DFT results

Crystal	Space group	System	Theory	Remark	Result
NiCr2TiO6	R3	-	r2SCAN-L	-	net magnetization 0.40 μ_B/atom
scandium indium sulfide (ScIn<sub>3</sub>S<sub>6</sub>)	R-3	-	TM	doubtful: it includes the strain energy of another functional's geometry	formation energy -1.00 eV per atom
GeSi5	P2/c	-	BEEF-vdW	-	directionally averaged hole effective mass (harmonic mean) 0.205 m_e
VSe (vanadium(II) selenide)	P6<sub>3</sub>/mmc	ε<sub>biax</sub> = -2% in the (0001) plane	HSE	not the ground state	highest spin magnetic moment among all atomic sites 2.723 μB; total energy per atom referenced to zero strain 7.580 meV atom⁻¹; mean in-plane stress (negative in compression) -3.176 GPa